tetragonal Ba₂Mn₃O₂Sb₂ (I4/mmm, no. 139)
functional: DFT-r2SCAN
mass per unit volume: 6.02 g/cm³
decomposition energy (negative if stable): 6 meV atom⁻¹
cohesive energy: 4.22 eV atom⁻¹
DOS at E_F: 0.16 per eV per atom

BeFeF4 (I-4)
functional: PBE+U
ion-clamped dielectric constant: 1.73
lowest zone-centre optical mode frequency: 50 1/cm
highest phonon frequency at Γ with the non-analytical term correction: 850 1/cm

EuSe3 (P-421m)
functional: r2SCAN+rVV10
formation energy from the elements: -1.14 eV atom⁻¹

orthorhombic AuCs₂LiS₂ (Cccm, no. 66)
functional: an optimally tuned hybrid (PBE-based, with a spin-orbit correction)
calculated difference between the minimum direct gap and the fundamental gap with the optimally tuned hybrid functional: 0.42 eV

monoclinic F₁₁MgNaZr₂ (C2/m, no. 12)
functional: DFT-r2SCAN
mass per unit volume: 3.46 g/cm³
cohesive energy: 5.48 eV atom⁻¹

monoclinic K₈LaMn (C2/m, no. 12)
functional: DFT-r2SCAN
net magnetization: 0.00 μB per atom

cubic Ni₇Y₁₂ (Im3̄, no. 204)
functional: DFT-r2SCAN
formation energy from the elements: -0.22 eV atom⁻¹

CoIr2Pd2 (R-3m)
functional: DFT-r2SCAN
maximum on-site magnetic moment: 2.24 μ_B
net magnetization: 0.00 T
abs(P(E_F)): 0.0 %
energy by which FM order is favored over the best competing order: -33 meV per magnetic atom

orthorhombic Ba₄O₈SnTi (Cmmm, no. 65)
functional: DFT-r2SCAN
volume: 15.8 Å3/atom

triclinic Fe₃Li₅O₁₀Si₂ (P1, no. 1)
functional: r2SCAN+U
volume: 8.6 Å3/atom

rhombohedral CrMo₂O₆V (R3, no. 146)
functional: r2SCAN+U
calculated band-gap energy: 1.58 eV

RbLuHf2O6 (P21/m)
functional: r2SCAN+rVV10
volume: 13.1 Å3/atom